Q: What does r2SCAN give for Sc₃CoAg₂ intermetallic (Cmmm, No. 65)?
A: The a-axis lattice constant is 4.634 angstrom, the b-axis lattice constant is 13.85 angstrom, the c-axis lattice parameter is 6.814 angstrom, the calculated density is 6.219 g/cm³, the mean distance to the closest neighbouring atom is 2.772 angstrom and the min. Sc–1NN distance is 2.677 angstrom.